Formula  Symmetry  System  Functional  Remark  Result
AuGa6Ru5  No. 71  neutral point defect V_Ru (site 1 of 3), 24-atom supercell  HISS  -  density of states within about 0.4 eV of the Fermi level 0.256 states/eV per atom
Ge3N2Sc8Sn  No. 38  -  DFT (PBEsol)  -  energy of formation -1.16 eV per atom
Cu3Pt  No. 139  point defect Li_Cu (site 2 of 2), 1 out of 24  PET-OMat-S (machine-learned potential)  -  substitution energy -0.62 eV
BiO6Ru2  No. 162  neutral point defect V_Ru, 27-atom supercell  r2SCAN meta-GGA  -  mean outward shift of the defect site's first shell of neighbours 0.245 Å; largest shift of a host atom 0.333 Å
rhombohedral CrLaO3  -  point defect Pb_La, 1 out of 8  r2SCAN meta-GGA  -  substitution energy 7.17 eV
Sc4Si3  No. 220  neutral point defect B_i, 28-atom supercell  HSE06 hybrid DFT  -  density of states within about 0.4 eV of the Fermi level 0.265 states/eV per atom
Te4Ti  -  film, in (110) orientation,, with a thickness of about 14 Å  r2SCAN meta-GGA  -  density of states within about 0.2 eV of the Fermi level 0.284 states/eV per atom
AlB2(11-20) surface  No. 191  film thickness 6.0 Å  r2SCAN meta-GGA  -  surface energy 2.22 J/m²
MoNi2Si3  No. 160  -  MACE-MPA-0 (machine-learned potential)  -  shear modulus (Hill average) 48.42 GPa; Young's modulus (Hill average) 132.8 GPa; elastic constant C11 220.2 GPa; elastic constant C12 135.7 GPa; elastic constant C13 154.3 GPa; elastic constant C33 228.7 GPa
CaPd2In7  I4/mmm  neutral Ca-on-Pd antisite, 30-atom cell, from the pure elements  HSE06 hybrid DFT  doubtful: it includes the strain energy of another functional's geometry  defect formation energy 2.85 eV
MgP4V6  No. 187  point defect Se_P (6-fold site), 1 out of 12  BEEF-vdW  -  density of states within about 0.4 eV of the Fermi level 0.865 states/eV per atom
Al2MgSe4  No. 111  point defect S_Se, 1 out of 16  HSE12  -  calculated widest gap near the Fermi level 3.383 eV; calculated gap between filled and empty levels 3.383 eV
Al4InP3Sb2  No. 8  point defect As_P (site 3 of 3), 1 out of 9  DFT (PBEsol)  -  substitution energy 0.19 eV
A15 GeV3  -  point defect Sn_Ge, 1 out of 8  PBEsol+DMFT  -  largest lasting moment of a d shell in the paramagnet 0.335 μB; largest instantaneous moment of a d shell 1.909 μB
AlIn3Sb4  No. 121  point defect Cd_In (site 2 of 2), 1 out of 12  r2SCAN meta-GGA  -  lattice constant a 6.431 Å; lattice constant c 12.97 Å; mean distance from the doped site to its 4 nearest neighbours 2.805 Å; change in volume per atom -0.277 %
Ge2Ta3(100) surface  No. 127  film thickness 13.6 Å  HSE03  -  calculated band gap 0.00 eV
Cd5MgTe6  No. 3  -  HSE06 hybrid DFT  -  calculated widest gap near the Fermi level 1.771 eV; calculated gap between filled and empty levels 1.771 eV
Al5CuNi2(11-20) surface  No. 160  film thickness 6.9 Å  HSE06 hybrid DFT  -  density of states within about 0.2 eV of the Fermi level 0.376 states/eV per atom
BaO9Si4  No. 188  point defect Nb_Si (6-fold site), 1 out of 8  r2SCAN-L  -  net spin moment of the cell 1 μB; largest spin moment on one atom 0.784 μB
Cd2HgO3  Imm2  -  DFT (PBEsol)  -  bulk modulus 102 GPa
AsTeU(100) surface  No. 129  film thickness 6.1 Å  DFT (PBEsol)  -  density of states within about 0.2 eV of the Fermi level 2.274 states/eV per atom; spin polarisation near the Fermi level 99.41 %; largest spin moment on one atom 2.236 μB
GaNiTa(10-10) surface  No. 189  film thickness 16.3 Å  r2SCAN meta-GGA  -  surface energy 2.73 J/m²
WTi2VC4  -  (11-20) film, about 8 Å thick, with Hf for the outermost Ti  HSE06 hybrid DFT  -  calculated band gap 0.00 eV
AlGa2Zr  No. 119  -  MS-B86bl  -  density of states within about 0.2 eV of the Fermi level 0.286 states/eV per atom; mean Fermi velocity 7.169 10⁵ m/s